Calculated properties

Calculations on the etch step (*Ge)2(*SiH)Ge• + Br2(g) → (*Ge)2(*SiH)GeBr + Br(g) (the dangling bond taking Br from Br2) on Si$_{0.5}$Ge$_{0.5}$(100)-(2×1):H (one H per dimer atom) (1.22 nm² supercell) with r2SCAN+rVV10 (remark: not checked against measurements; one random arrangement of the alloy; other bonds change too; the by-product is still bonded; without the halogen atom's spin-orbit coupling) yield an energy of reaction from infinitely separated reactants to surface-bound products prior to desorption of -2.19 eV.

Calculations on the recoil ejection of HfCl from the surface of hydroxylated monoclinic HfO2(001), with 7.6 bridging OH per nm², then modified (OH replaced by Cl: 0.9 per nm²) (HfCl kicked as a unit along the outward surface normal, shared ligands included, bound by 5 Hf-O and 1 Cl-Hf bonds, Hf 1.80 Å below the topmost atom, 1.06 nm² supercell, T = 0 K) with r2SCAN molecular dynamics (remark: not checked against measurements; may be off, as the trajectory didn't conserve energy well) yield a residual outward E$_{trans}$ of escaped HfClO(OH) (est., E$_{recoil}$ = 18.21 eV) of 1.79 eV.

With rev-vdW-DF2, we obtain for GaMe3 adsorbed on bare tetragonal W2N(001), of the β-Mo2N type (undissociated, 0.68 molecules/nm²) (remark: the surface is metastable, as it has a lower form; at best metastable, as a reacted form is lower in r2SCAN+rVV10) a shortest bond from adsorbate Ga to surface W of 2.84 Å.

With r2SCAN+rVV10//rev-vdW-DF2, we obtain for SiCl3OC(CH3)(CHC(CH3)(O)) adsorbed on Sc/Si-terminated ScSi(010) (axes c < a < b) (remark: the same calculation in rev-vdW-DF2 missed its lab check on binding energies; a lower, chelated state may have been missed) an adsorption Gibbs free energy ΔG$_{ads}$(T, p) at T = 200 °C and p = 10 Pa, harmonic approximation of -2.06 eV, an adsorption Gibbs free energy ΔG$_{ads}$(T, p) at T = 300 °C and p = 10 Pa, harmonic approximation of -1.76 eV and an adsorption Gibbs free energy ΔG$_{ads}$(T, p) at T = 400 °C and p = 10 Pa, harmonic approximation of -1.46 eV.

Calculations on gaseous AsMe2(OiPr) (name: isopropoxydimethylarsine) with G0W0@ωB97X-D3(BJ)//ωB97X-D3(BJ) yield a binding energy of occupied level 13, counted from the highest, with levels of like energy grouped of 19.3 eV.

Calculations on an O atom (neighbours Ga at 1.85 Å (which has 4 O), Ga at 1.92 Å (4 O), Zn at 1.96 Å (4 O); 2.76 Å from the defect) at an O vacancy (charge 0; the missing O was bonded to 2 Ga and 1 Zn; nearest metals Zn at 1.5 Å, Ga at 1.9 Å, Ga at 2.4 Å, Zn at 3.2 Å and Zn at 3.4 Å) in amorphous Ga-Zn oxide (Ga:Zn = 1:2) (1 eV broadening, energy scale calibrated to ZnO's measured peak) with LAK with a full core hole on r2SCAN geometries (remark: such values missed their lab check; a learned potential made the glass) yield an O K-edge absorption onset at a cross section of 0.25 Mb of 532.21 eV, a center of gravity of the O K-edge absorption from 528 to 548 eV of 538.52 eV, a X-ray absorption peak energy E$_{p}$ (O K edge, 1st of 3 peaks) of 534.2 eV, an O K-edge absorption peak energy (2nd of 3 peaks) of 537.0 eV and a position of the 3rd of 3 oxygen K-edge X-ray absorption peaks of 542.1 eV.

Calculations on CH$_{2}$OH(ads) → CHOH(ads) + H(ads) on the Rh(100) surface with rev-vdW-DF2 (remark: this method missed its lab check) yield an activation energy from the adsorbed reactant of 0.25 eV.

Calculations on Si on the P site in cubic InP (F$\bar{4}$3m) (charge 0, spin 1/2, about Cs symmetry, nucleus: P with 4 In at 2.55 to 2.57 Å, 4.16 Å from the atom with the most spin) with r2SCAN on HSE06 geometries (remark: sensitive to the k-mesh; the isotropic part lacks core polarization) yield an isotropic component of the phosphorus-31 hyperfine tensor of 13.0 MHz and a dipolar ³¹P hyperfine coupling T (A∥ = A$_{iso}$ + 2T) of 9.96 MHz.

Calculations on an F atom (bonded to C; F-C 1.32 Å; one of 3 alike) of intact adsorbed hexafluoroacetylacetone (enol) on pristine β-Ga$_{2}$O$_{3}$(010) (0.73 nm⁻² coverage) with r2SCAN+rVV10 (remark: the surface is metastable, as it has a lower form; at best metastable, as a reacted form is lower; a bond of the surface opens) yield a vertical position with respect to the top non-H surface atom prior to adsorption of 3.2 Å.

Calculations on interstitial P at the Σ7 (321)[-111] symmetric tilt grain boundary in bcc W (one P per 0.38 nm² of grain boundary, 0 K tensile test along the boundary normal without Poisson contraction, 60-site bicrystal, smallest width 5.5 Å, boundary separation 13 Å, strain referenced to the pristine bicrystal length, tensile positive) with r²SCAN (remark: not fully relaxed) yield a tensile stress at 18% strain of 20.2 GPa and a tensile stress at 21% strain of 16.2 GPa.

Calculations on 1L CuInP$_{2}$Se$_{6}$ (CuInP$_{2}$S$_{6}$ prototype) (at +1% biaxial strain, in a form with the mobile ion in the middle plane, moved towards the other metal, on the polar form's lattice) with r²SCAN (remark: not checked against measurements) yield a relative energy with respect to the polar structure of 137.52 meV per 10-atom cell.

Calculations on the transition state of the gas-phase silylation Ti(CH3)2Cp2 + SiH4 → Ti(SiH3)(CH3)Cp2 + CH4 (singlet pathway) with ωB97X-D3(BJ) yield a length of the Ti-C bond being cleaved of 2.38 Å, a Mayer bond order (MBO) of the Ti–C bond being broken of 0.81, a length of the H-Si bond being cleaved of 1.66 Å, a Mayer bond order (MBO) of the H–Si bond being broken of 0.44, an incipient Ti–Si bond distance of 2.72 Å and a Mayer bond order (MBO) of the Ti–Si bond being formed of 0.50.

Calculations on anti-site disordering in Al$_{3}$Cu$_{2}$ (P$\bar{3}$m1) (long-range atomic order 0.00, ordered limit 1, random limit 0) with GGA-PBEsol (remark: the lattice partly rebuilt itself on relaxing; a cell changed shape, which a film might not allow; not fully relaxed) yield an RMS atomic displacement from lattice sites of 0.85 Å and a greatest principal strain in any simulation cell with respect to the perfect crystal of equal volume, uncertain by ≤2 points of 4.8 %.

With r²SCAN, we obtain for the recoil ejection of AlBr from the surface of (111) surface of aluminum, initially bare, with 3.6 bromine atoms added per square nanometer (whole AlBr group kicked along the outward surface normal, 6 Al–Al bonds to the surface, group's Al atom 2.35 Å below the topmost atom, 0.83 nm² cell, 0 K) a mean aluminum-aluminum bond length to the surface before the kick of 2.84 Å, a r(Al–Br) within the group, before the kick of 2.35 Å, a Σq_Bader of the group before the kick of 0.02 e, a QTAIM charge of the kicked Al atom prior to the kick of 0.79 e and a mean Bader charge on the bonded Al neighbors before the kick of 0.05 e.

Calculations on the band of the antisymmetric C-H stretch of CH3 bonded to O (4 modes per cell) at the reacting site after the step O-Hf(OMe)3* + H2S → O-Hf(OMe)2(SH)* + MeOH (earlier: Hf(OMe)4 monomer binds at O-H and loses OMe as MeOH) on SiO$_{2}$(101) (α-cristobalite, 4.9 single silanols/nm²) (1.6 nm² supercell) with GGA-PBEsol (remark: the product may have lower forms) yield an average length of the bonds undergoing the stretching vibration of 1.106 Å.

With HSE06 ΔSCF on r2SCAN+rVV10 geometries, we obtain for an F atom (bonded to 3 La of the surface; F-surface La 2.36 to 2.98 Å) of reacted XeF2 (split into Xe (on La) and 2 × F (on La)) on bare h-La$_{2}$O$_{3}$(0001) (0.83 nm⁻² coverage) (remark: not checked against measurements; other products may be lower; a little less sure, as it converged slowly) a F 1s core-electron binding energy shift (ΔCEBE) relative to F bound to Xe in an isolated XeF$_{2}$ molecule of -3.08 eV.

With RPBE//r2SCAN+rVV10, we obtain for the etch step (*Ge)Si(OH)3 + HF(g) + H2O(g) → *GeH + H2O(g) + SiF(OH)3(g) (HF breaking the last Si-Ge back bond, with H2O as the proton's relay) on H-Ge(111) surface with each top Ge atom singly terminated (1.25 nm² supercell) (remark: not checked against measurements) a coadsorption energy E$_{coads}$ of both reactant molecules (negative = bound) of -0.56 eV, a relative energy of the separated products (separated reactants = 0) of -1.33 eV, an energy of reaction from infinitely separated reactants to surface-bound products prior to desorption of -1.34 eV and an energy change on desorption of both gaseous product molecules of 0.01 eV.

Calculations on an O atom (bonded to 4 Zn; 3.26 Å from the defect) at an O vacancy holding two H (charge +2; as one H on metal and a hydroxyl; the missing O was bonded to 4 Zn; nearest metals Zn at 1.8 Å, Zn at 2.1 Å, Zn at 2.7 Å, Zn at 2.9 Å and Ga at 3.5 Å) in amorphous In-Ga-Zn-O (In:Ga:Zn = 1:3:6) with HSE06 on r2SCAN geometries (remark: such values missed their lab check; a learned potential made the glass) yield an oxygen-17 quadrupolar coupling C_Q of 1.81 MHz.

With r²SCAN, we obtain for B1-phase ZnO with Al occupying 8.33% of the cation sites and 4.17% of the cation sites vacant for charge compensation (0 GPa, Zn$_{42}$Al$_{4}$O$_{48}$ quasirandom supercell, single configuration) (remark: the same calculation in r2SCAN+rVV10 missed its lab check) a relative energy (wurtzite phase = 0) of 150.6 meV per formula unit.

Calculations on a single Pd adatom on monolayer 1T-HfS2 with r2SCAN+rVV10 (remark: this method missed its lab check on metal adatoms) yield an adatom adsorption energy, E$_{ads}$ = E(slab+atom) − E(slab) − E(atom) of -3.675 eV.

With r²SCAN, we obtain for Ag on the Zn site paired with Li in an interstitial position in wurtzite ZnO (charge 0, atom: Li with 3 O at 1.84 to 1.98 Å, 5 Zn at 2.42 to 2.64 Å and 1 Ag at 2.51 Å, part of the defect) a ground-state q$_{Bader}$(Li) of 0.83 e.

With r2SCAN ΔSCF on r2SCAN+rVV10 geometries, we obtain for a C atom (bonded to 2 C and N, and to C of the surface) of intact adsorbed aniline on bare 4H-SiC(11-20) (coverage 0.93 per nm²) an E$_{B}$(C 1s) (adsorbate-free surface E$_{vac}$ = 0, calibrated to one experimental line) of 292.01 eV, a ΔBE(C 1s) vs. the substrate peak of 4.20 eV, a C 1s core-level shift excluding final-state screening, relative to the same line of the substrate of 3.49 eV and a C 1s XPS shift due to final-state effects, measured from the substrate's own peak of 0.71 eV.

Calculations on the band of the antisymmetric W-F stretch of F bonded to Mo and W (mixed with the Mo-F stretch of F bonded to Mo and W; one mode per cell) at the reacting site after the step WF4* → WF3* + F* (earlier: WF6 dissociates at its bond to F, then the fragment gives F to the face) on Mo(110) with no preadsorbed species (1.1 nm² supercell) with r2SCAN+rVV10 (remark: the product may have lower forms) yield an average length of the bonds undergoing the stretching vibration of 1.986 Å and a longitudinal Cartesian force constant between the bonded atoms of 11.7 eV/Å².

With HSE, we obtain for an Al vacancy in theta-Al$_{2}$O$_{3}$ (Al sublattice position coordinated by 4 O atoms, mean separation 1.77 Å, total spin magnetization 1 μB (charge state -2), 0 μB (charge state -3)) (remark: an unsure charge correction) a configuration coordinate displacement ΔQ for the -2/-3 transition of 1.56 amu^½ Å and a ΔR$_{max}$ between charge states -2 and -3 of 0.16 Å.

Calculations on an M-phase (P21/c) HfO$_{2}$ ($\bar{1}$11) film with 6 layers of metal ions and vacuum on both sides (with 2 H2O taken up on each face, doped with 1 Al for Hf and 1 interstitial H per 44 Å² cell, dopants in the outermost cation layer) with r2SCAN+rVV10 (remark: not checked against measurements) yield a reaction energy for Al doping that consumes corundum and H$_{2}$O and yields monoclinic HfO$_{2}$ of 0.223 eV per Al.

With r2SCAN+rVV10, we obtain for the reaction Zn-O + H2 → Zn-H + H-O of one molecule with one Zn-O bond in InGaZnO$_{4}$ glass (at one 1.99 Å bond picked for a low product, with the attacked Zn bonded to 4 O, and the leaving O to 1 Ga, 1 Zn and 1 In at angles of 100° and 116° to the bond, at the transition state) (remark: a learned potential made the glass; other bonds change too; reducing the cations instead may be far more favourable) an imag. freq. (rest of host fixed) of 203 1/cm, a Zn–O distance (attacked atom to leaving atom) of 2.49 Å, a r(Zn_attacked–H_mol) for the molecule's attacking atom of 1.99 Å, a H···H distance (attacking atom of the molecule to transferred atom) of 0.76 Å and a distance between the leaving-group oxygen and the transferring hydrogen of 1.99 Å.

With HSE, we obtain for Zn on the Hf site in hafnon (HfSiO$_{4}$) (charge -1, spin 1/2, about Cs symmetry, nucleus: O with 1 Si at 1.67 Å and 1 Hf at 2.16 Å, with the most spin) (remark: this charge is never the stable one) an a$_{iso}$(¹⁷O) of -49.5 MHz, a ¹⁷O anisotropic HFCC A$_{aniso}$ (A∥ = A$_{iso}$ + 2A_aniso) of -115 MHz, an oxygen-17 quadrupole coupling constant (QCC) of -12.8 MHz, a quadrupolar asymmetry parameter η$_{Q}$ of 0.66, a Voronoi spin population of the atom of 0.740 electrons and a PAW-sphere s spin population of the atom of 0.012 electrons.

With HSE06 ΔSCF on r2SCAN geometries, we obtain for a Ga atom (neighbours O at 1.82, 1.83 and 1.85 Å; H at 1.58 Å; nearest metal Ga at 3.07 Å; 1.58 Å from the defect) at an O vacancy holding one H (charge +1; as H on metal; the missing O was bonded to 3 Ga; nearest metals Ga at 1.9 Å, Ga at 2.0 Å, Ga at 2.1 Å, Ga at 3.0 Å and Ga at 3.5 Å) in amorphous ternary oxide containing gallium and zinc in a mole ratio of 5 to 1 (remark: not checked against measurements; a learned potential made the glass; without the cell's charged background, about 0.2 eV higher per unit of positive charge) a Ga 2p chemical shift in binding energy, referenced to the average of all Ga sites in the defect-free film of -0.52 eV.

Calculations on gaseous NbF4(OiPr) (name: tetrafluoro(isopropoxo)niobium) with B2GP-PLYP-D3(BJ)//ωB97X-D3(BJ) (remark: not checked against measurements) yield an AEA of 1.41 eV and a vertical detachment energy (VDE) of the anion of 2.03 eV.

Calculations on polar orthorhombic HfO$_{2}$ (space group 29) with cation-site La at 6.25% and compensating O vacancies on 1.56% of the O sublattice ((001) film with ε$_{xx}$ = ε$_{yy}$ = -2% in the film plane, one Hf$_{30}$La$_{2}$O$_{63}$ SQS supercell, homogeneous reversal via space group Pbcm, O atoms traversing the cation planes) with r²SCAN (remark: not checked against measurements) yield a ferroelectric switching barrier of 152.5 meV per formula unit, an energy of the switched state referenced to the as-built state, dopants staying on the same sites of 5.5 meV per formula unit and a spontaneous polarisation along c, taken as half the switched charge of 66.3 μC/cm².

Calculations on In$_{2}$O$_{3}$ (Ia$\bar{3}$) (bixbyite, tensile strain along [111] with the remaining stresses zero) with GGA-PBEsol (remark: not checked against measurements; earlier instabilities weren't tested) yield a nominal tensile strain at the stress maximum of 12.5 %.

Calculations on an O atom (bonded to 3 Ga and 1 Zn; to 2 Ga and 1 Zn without the defect; 3.85 Å from the defect) at interstitial H (charge -1; as H on metal; nearest metals Ga at 1.5 Å, Zn at 2.4 Å, Ga at 2.5 Å, Ga at 2.9 Å and Ga at 3.3 Å) in amorphous ternary oxide containing gallium and zinc in a mole ratio of 2 to 1 with r²SCAN (remark: not checked against measurements; a learned potential made the glass; usually not the lowest form at this charge; without the cell's charged background, about 0.2 eV higher per unit of positive charge; with the core hole its sign may differ) yield an O 1s binding energy shift in the initial-state approximation, relative to the O mean in the pristine film of 0.19 eV and an O 1s binding energy shift in the initial-state approximation, relative to the same atom without the defect of 0.03 eV.